{"formula": "wurtzite InN", "sg": "P63mc", "xc": "r2SCAN", "softest optical mode frequency at q = 0 (negative if unstable) [cm-1]": 87.17}
{"formula": "ordered In0.5Al0.5P", "sg": "P-4m2, no. 115", "case": "uniaxially strained by -0.5% along [110]", "xc": "PBE", "softest optical mode frequency at q = 0 (negative if unstable) [cm-1]": 101.1}
{"formula": "ordered Ge0.375Si0.625", "sg": "Amm2, no. 38", "case": "(100) biaxial strain, ε∥ = +2%, ε⊥ = 0", "xc": "GFN1-xTB (tight binding)", "softest optical mode frequency at q = 0 (negative if unstable) [cm-1]": 70.73}
{"formula": "C3Si", "sg": "P-4m2, no. 115", "xc": "PBEsol", "softest optical mode frequency at q = 0 (negative if unstable) [cm-1]": 469.9, "average electronic part of the relative permittivity": 7.202}